First-principles data

Task: estimate the rev-vdW-DF2 result for substitutional Ta on the W site with an adjacent H adatom in freestanding single-layer 2H-WS2 (remark: the same atoms are lower as another defect; not checked against measurements).
Answer: formation energy when neutral (from bcc Ta, H2 gas and bcc W) -0.05 eV

Q: What does rev-vdW-DF2 give for freestanding 1T-HfS2 monolayer with one N adatom (remark: the same atoms are lower as another defect; not checked against measurements)?
A: The ΔHf(q = 0) vs N2 gas is 3.02 eV.